Computed values

When NaCaCeCl6 (space group P-31c, No. 163) is calculated with r2SCAN+U, the EFG tensor eigenvalue Vzz for Na is 0.115 ×10²¹ V/m², the Na-site field-gradient asymmetry parameter is 0.00, the Na quadrupolar coupling constant CQ (absolute value) is 0.290 MHz, the highest zero-field quadrupole resonance frequency of the Na nuclei is 0.145 MHz, the EFG tensor eigenvalue Vzz for Ca is 0.64 ×10²¹ V/m² and the Ca-site field-gradient asymmetry parameter is 0.00.
When ordered Mg0.5Cd0.5Te (space group Pmn21, No. 31) is calculated with r2SCAN+rVV10, the EFG tensor eigenvalue Vzz for Mg is 0.063 ×10²¹ V/m², the Mg-site field-gradient asymmetry parameter is 0.31, the Mg quadrupolar coupling constant CQ (absolute value) is 0.301 MHz, the highest zero-field quadrupole resonance frequency of the Mg nuclei is 0.089 MHz, the EFG tensor eigenvalue Vzz for Cd is 0.158 ×10²¹ V/m² and the Cd-site field-gradient asymmetry parameter is 0.40.
We ran r2SCAN meta-GGA on Na2CaHfSe4 (space group P2/m, No. 10) and found that its EFG tensor eigenvalue Vzz for Ca is 0.91 ×10²¹ V/m², its Ca-site field-gradient asymmetry parameter is 0.74, its Ca quadrupolar coupling constant CQ (absolute value) is 0.897 MHz, its highest zero-field quadrupole resonance frequency of the Ca nuclei is 0.181 MHz, its EFG tensor eigenvalue Vzz for Hf is -15.7 ×10²¹ V/m² and its Hf-site field-gradient asymmetry parameter is 0.16.
We ran r2SCAN+rVV10 on C13H11Br2NO3S2 (space group P-1, No. 2) and found that its EFG tensor eigenvalue Vzz for N is -5.11 ×10²¹ V/m², its N-site field-gradient asymmetry parameter is 0.53, its N quadrupolar coupling constant CQ (absolute value) is 2.53 MHz and its highest zero-field quadrupole resonance frequency of the N nuclei is 2.23 MHz.
We ran r2SCAN meta-GGA on Cu5Au2Zn (space group I4/mmm, No. 139) and found that its EFG tensor eigenvalue Vzz for Zn is 1.15 ×10²¹ V/m², its Zn-site field-gradient asymmetry parameter is 0.00, its Zn quadrupolar coupling constant CQ (absolute value) is 3.38 MHz and its highest zero-field quadrupole resonance frequency of the Zn nuclei is 1.01 MHz.
We ran r2SCAN meta-GGA on AgCu(BF4)2 (space group P-3m1, No. 164) and found that its EFG tensor eigenvalue Vzz for Ag is -3.48 ×10²¹ V/m², its Ag-site field-gradient asymmetry parameter is 0.00, its EFG tensor eigenvalue Vzz for Cu is -1.11 ×10²¹ V/m², its Cu-site field-gradient asymmetry parameter is 0.00, its Cu quadrupolar coupling constant CQ (absolute value) is 5.91 MHz and its highest zero-field quadrupole resonance frequency of the Cu nuclei is 2.95 MHz.
We ran r2SCAN meta-GGA on CsCuScS3 (space group Cmcm, No. 63) and found that its EFG tensor eigenvalue Vzz for Cs is 9.47 ×10²¹ V/m², its Cs-site field-gradient asymmetry parameter is 0.35, its Cs quadrupolar coupling constant CQ (absolute value) is 0.786 MHz, its highest zero-field quadrupole resonance frequency of the Cs nuclei is 0.166 MHz, its EFG tensor eigenvalue Vzz for Cu is 4.32 ×10²¹ V/m² and its Cu-site field-gradient asymmetry parameter is 0.51.
When La3In2Ga2 (space group C2/m, No. 12) is calculated with r2SCAN meta-GGA, the EFG tensor eigenvalue Vzz for In is -7.71 ×10²¹ V/m², the In-site field-gradient asymmetry parameter is 0.59, the In quadrupolar coupling constant CQ (absolute value) is 144 MHz, the highest zero-field quadrupole resonance frequency of the In nuclei is 23.3 MHz, the EFG tensor eigenvalue Vzz for Ga is -2.60 ×10²¹ V/m² and the Ga-site field-gradient asymmetry parameter is 0.84.
When Rb3Sr2SbO6 (space group C2/m, No. 12) is calculated with r2SCAN meta-GGA, the EFG tensor eigenvalue Vzz for Sr is 11.2 ×10²¹ V/m², the Sr-site field-gradient asymmetry parameter is 0.04, the Sr quadrupolar coupling constant CQ (absolute value) is 82.5 MHz, the highest zero-field quadrupole resonance frequency of the Sr nuclei is 13.7 MHz, the EFG tensor eigenvalue Vzz for Sb is 1.49 ×10²¹ V/m² and the Sb-site field-gradient asymmetry parameter is 0.35.
When YCu2AlGe (space group I4mm) is calculated with r2SCAN meta-GGA, the EFG tensor eigenvalue Vzz for Y is 1.97 ×10²¹ V/m², the Y-site field-gradient asymmetry parameter is 0.00, the EFG tensor eigenvalue Vzz for Cu is 1.74 ×10²¹ V/m², the Cu-site field-gradient asymmetry parameter is 0.06, the Cu quadrupolar coupling constant CQ (absolute value) is 9.25 MHz and the highest zero-field quadrupole resonance frequency of the Cu nuclei is 4.63 MHz.
We ran r2SCAN meta-GGA on Zr6BSb2 (space group P-62m) and found that its EFG tensor eigenvalue Vzz for B is -0.86 ×10²¹ V/m², its B-site field-gradient asymmetry parameter is 0.00, its B quadrupolar coupling constant CQ (absolute value) is 0.842 MHz, its highest zero-field quadrupole resonance frequency of the B nuclei is 0.421 MHz, its EFG tensor eigenvalue Vzz for Sb is 0.55 ×10²¹ V/m² and its Sb-site field-gradient asymmetry parameter is 0.00.
We ran r2SCAN meta-GGA on Sc12AgIn3 (space group P4/mmm, No. 123) and found that its EFG tensor eigenvalue Vzz for Ag is 1.85 ×10²¹ V/m² and its Ag-site field-gradient asymmetry parameter is 0.00.
When Sc2Fe5C4 (space group Fmmm, No. 69) is calculated with r2SCAN meta-GGA, the EFG tensor eigenvalue Vzz for Sc is -0.82 ×10²¹ V/m², the Sc-site field-gradient asymmetry parameter is 0.66, the Sc quadrupolar coupling constant CQ (absolute value) is 4.37 MHz, the highest zero-field quadrupole resonance frequency of the Sc nuclei is 0.894 MHz, the EFG tensor eigenvalue Vzz for C is -1.33 ×10²¹ V/m² and the C-site field-gradient asymmetry parameter is 1.
We ran r2SCAN meta-GGA on CaNiSi2 (space group Cmcm, No. 63) and found that its EFG tensor eigenvalue Vzz for Ca is 1.54 ×10²¹ V/m², its Ca-site field-gradient asymmetry parameter is 0.35, its Ca quadrupolar coupling constant CQ (absolute value) is 1.52 MHz, its highest zero-field quadrupole resonance frequency of the Ca nuclei is 0.322 MHz, its EFG tensor eigenvalue Vzz for Ni is 1.93 ×10²¹ V/m² and its Ni-site field-gradient asymmetry parameter is 0.88.